First-principles data

According to r2SCAN, a defect pair of a substitutional Si impurity at the As site and a substitutional Si impurity at the As site in zincblende gallium arsenide (F-43m, no. 216) (q = 0) (remark: the ground state's spin is unsure) has a Bader charge of As (one atom 6.0 Å from the defect's centre) of -0.64 e.